DFT results

(0001) face of beta-Si3N4 carrying 6.0 NH2 and 6.0 NH groups per square nanometer, etch step (*N)2(*NH)SiF + HF(g) → (*N)2SiF2···*NH2 (HF adding across the Si-N back bond (to *NH); biaxially strained by +4%), lateral cell size: 1.62 nm²
functional: rev-vdW-DF2//r2SCAN+rVV10
remark: r2SCAN+rVV10 missed its lab check on barriers; a higher saddle may lie on the way
E_act (adsorbed reactants → TS): 1.13 eV
energy of the transition state with respect to the infinitely separated reactants: 0.46 eV
reverse activation energy: 0.35 eV

OH-covered SiO2 (101) surface (α-cristobalite model) with 4.9 (Si-O)3Si-OH groups per nm², etch step (*O)3SiF + HCl(g) → (*O)2SiClF + *OH (HCl breaking the Si-O back bond), in-plane supercell area: 1.63 nm2
functional: r2SCAN+rVV10
remark: this method missed its lab check on barriers
E(TS) − E(adsorbed state): 1.57 eV
ETS − E_separated reactants: 1.09 eV
reverse activation energy: 0.32 eV

Si0.5Ge0.5(100) 2×1 with a single H bonded to each dimer atom, etch step (*Ge)(*Si)SiF2 + HF(g) + H2O(g) → (*Si)SiF3 + *GeH + H2O(g) (HF breaking the Si-Ge back bond, with H2O as the proton's relay; once the site has reacted with 1 HF), Si site, starting bond distances to F/F/Si/Ge = 1.60/1.60/2.35/2.38 Å, 1.22 nm² cell
functional: ωB97M-V//r2SCAN+rVV10
remark: r2SCAN+rVV10 missed its lab check on barriers; a lower path may exist; one random arrangement of the alloy
E(TS) − E(adsorbed state): 1.31 eV
ETS − E_separated reactants: 0.53 eV
reverse barrier from the adsorbed products: 1.71 eV

otherwise H-covered Si(110), reaction GeH3SiH3(g) → GeH3* + SiH3* (dissociative adsorption) at two bonded surface atoms (bare Si and bare Si), 1.25 nm² cell
functional: HSE06-D3(BJ)//r2SCAN+rVV10 with a ωB97M-V cluster correction
remark: r2SCAN+rVV10 missed its lab check on barriers; a lower path may exist
E_act (adsorbed reactants → TS): 0.94 eV
barrier height measured from the separated reactants: 0.32 eV
reverse activation energy: 2.99 eV
overall energy barrier (largest rise from any state to a subsequent one): 0.94 eV

amorphous HfO2 with 6.7 OH per 100 Å² of surface, reaction [C5H7O2]* + Hf(OtBu)4 → OtBu* + [C5H7O2]Hf(OtBu)3* (Hf(OtBu)4 = tetrakis(tert-butoxo)hafnium) at a full inhibitor layer of acetylacetone (enol) (bound by Hacac + OH* → C5H7O2* + H2O; 3.3 per nm²), 1.19 nm² periodic slab model
functional: HSE06-D3(BJ)//r2SCAN+rVV10
remark: not checked against measurements; a higher saddle may lie on the way; an unconfirmed saddle; crowded by its periodic images; one patch of a glass that a learned potential made
surface reaction barrier starting from the adsorbed state: 3.66 eV

α-phase Al2O3(0001) surface after hydroxylation, with an areal density of bridging OH of 15.3 nm⁻², reaction O-H* + O-AlCl2* → (O)2AlCl* + HCl (later ligand exchange; following O-H* + AlCl3 → O-AlCl2* + HCl; the grafted Al is bonded to one O and two OH of the surface), 1.37 nm² simulation cell
functional: RPBE//r2SCAN+rVV10
remark: r2SCAN+rVV10 missed its lab check on barriers; the saddle covers only part of the step
forward activation energy: 0.55 eV
reverse barrier from the adsorbed products: 0.20 eV
overall activation energy, largest rise from any state to a later one, with desorption included: 0.55 eV